DFT results

- Mn2FeNi9 (P-3m1): r2SCAN meta-GGA shear modulus 105 GPa, Young's modulus 267 GPa
- tetragonal Bi₂O₃ (P4₂): DD-RSH-CAM with spin-orbit coupling calculated excess of the least direct gap over the band gap by DD-RSH-CAM 0.45 eV
- orthorhombic Ti₂Fe₃Al (Cmcm), (100) surface plane: r2SCAN meta-GGA surface energy 2.39 J/m²
- triclinic BaLa₂Ga₂As₄ (P1̄): r2SCAN meta-GGA calculated band gap 0.38 eV
- orthorhombic BiCuMnGeO₆ (Pnma): r2SCAN+U volume 12.7 Å³ per atom
- rhombohedral RuTeS (R3̄): r2SCAN+rVV10 formation energy -0.43 eV per atom
- monoclinic Ba₃FeWN₅ (P2₁): r2SCAN meta-GGA volume 18.8 Å³ per atom
- tetragonal MnCo₃Ga₄ (P4/mmm): r2SCAN meta-GGA shear modulus 72 GPa, Young's modulus 186 GPa
- orthorhombic BiAl₃O₆ (Pcca): r2SCAN+rVV10 volume 10.3 Å³ per atom
- monoclinic SrInAlO₄ (P2₁/m): r2SCAN meta-GGA density 4.73 g/cm³, energy above competing phases 71 meV/atom, cohesive energy 5.45 eV/atom
- tetragonal Mg₂Pd₆Ag (P4₂/mnm): r2SCAN meta-GGA shear modulus 49 GPa, Young's modulus 131 GPa
- cubic Y₃TiPd₁₂ (Im3̄m), (111) surface plane: r2SCAN meta-GGA work function 4.20 eV
- alpha-Ca₂SiO₄ (P3̄m1), (101̄0) surface plane: r2SCAN meta-GGA surface energy 0.39 J/m²
- MgAlNbWN4 (Pmma), (101) surface: r2SCAN meta-GGA (remark: may be polar) surface energy 2.95 J/m²
- triclinic MgRu₃Sb₃ (P1): r2SCAN+rVV10 density 9.13 g/cm³, energy above competing phases 87 meV/atom, cohesive energy 4.52 eV/atom, states at Fermi level 0.27 per eV per atom
- orthorhombic Sr₂Ge₂Si (Pmmn): r2SCAN meta-GGA formation energy -0.59 eV per atom